Computed values

LAK on r2SCAN geometries predicts that F-43m 3C-SiC with N impurities filling 3.7% of the C sites (N_N = 1.8×10²¹ cm⁻³) (periodic array of neutral dopants, at the undoped r2SCAN lattice, no spin-orbit coupling) (remark: the same calculation in HSE06 missed its lab check) has a Fermi level above the valence band edge of 2.760 eV, an optical effective mass of the electrons of 0.391 m_e and a unscreened plasma energy of 2.51 eV. TASK on r2SCAN geometries gives the F-43m InAs host with sulfur incorporated at 1.56% of the arsenic lattice positions (2.8×10²⁰ cm⁻³) (periodic array of neutral dopants, at the undoped r2SCAN+rVV10 lattice, no spin-orbit coupling) (remark: the same calculation in HSE06 missed its lab check; the sampled k-points may miss some valleys) a Fermi level above the valence band edge of 1.765 eV, a rise of the absorption edge of 1.209 eV, an optical effective mass of the electrons of 0.263 m_e and a unscreened plasma energy of 1.21 eV.